Simulation summary

[DFT-r2SCAN] Al in place of Si at the coincident-lattice interface between the Si-terminated (111) face of NiSi2 and the N-terminated (111) face of TiN, solute at the most open of the Si sites, 0.88 nm² of interface per solute, matching 7:12 surface unit cells, rotated 10.9°, TiN at -2.8% and -2.8% strain (remark: not checked against measurements; an idealized interface, with no sites tried inside the TiN): segregation energy from a substitutional site in bulk NiSi2 (negative if bound) = 0.48 eV